{"compound": "gold aluminum sulfide (AuAlS2)", "space_group": "P6_3/mmc, #194", "system": "(10-10) surface plane, top layer AuS2, then 2 Al", "method": "r²SCAN", "out-of-plane displacement of outer gold atoms (positive away from the slab centre) [Å]": -0.14, "out-of-plane displacement of outer sulfur atoms (positive away from the slab centre) [Å]": 0.05}
{"compound": "lutetium yttrium oxide (LuYO3)", "space_group": "C2, #5", "system": "(1 1 -1) surface plane, top layer O, then LuO, O and 2 Y, from the bulk band edges", "method": "HSE06", "E_vac − E_CBM [eV]": 0.26}
{"compound": "AgVO3·H2O", "space_group": "Pnma, #62", "system": "Sr_{Ag}", "method": "r2SCAN+rVV10 with HSE06 band edges", "no. of unpaired electrons for defect charge +1": 0.00, "no. of unpaired electrons for defect charge 0": 1, "no. of unpaired electrons for defect charge -1": 0.00}
{"compound": "Mg0.867Pt0.133S", "space_group": "Fm-3m", "system": "random alloy", "method": "r²SCAN", "mean atomic volume [Å^3/atom]": 17.9}
{"compound": "intermetallic WMo2Al(0 1 1) surface", "space_group": "Ama2, #40", "system": "top layer Mo2Al, then W and, on the other side, top layer Mo, then WMoAl", "method": "r²SCAN", "mean surface energy γ [J/m²]": 2.98, "mean direction-averaged surface stress (tensile positive) [N/m]": 2.6}
{"compound": "ZnPt3O6", "space_group": "Cmmm", "system": "(110) surface, ending in half a plane of ZnPt over 2 O, from the bulk band edges", "method": "r²SCAN", "VBM depth below vacuum [eV]": 5.08}
{"compound": "Ru", "space_group": "P63/mmc", "system": "Al migration by the vacancy mechanism, hcp, on Ru's site, paired with a vacancy of Ru", "method": "r²SCAN", "3D migration barrier [eV]": 2.11, "peak energy of the highest guest-atom jump [eV]": 0.89, "Qd [eV]": 4.76, "vacancy formation energy (VFE) [eV]": 2.89, "binding energy of the solute-vacancy pair (positive when bound) [eV]": 0.24}
{"compound": "In0.633Ru0.367Sb", "space_group": "F-43m", "system": "random alloy", "method": "r2SCAN+rVV10", "remark": "The cell didn't keep the structure that is given, since its atoms moved up to 1.9 Å from their sites and it was strained by 8%, so its values are those of a distorted form", "average In–Sb bond length [Å]": 2.97, "average Ru–Sb bond length [Å]": 2.64}